{"compound": "SiBPO6", "space_group": "P212121", "method": "r2SCAN", "density [g/cm³]": 2.63, "energy above competing phases [meV/atom]": 31, "cohesive energy [eV/atom]": 6.11}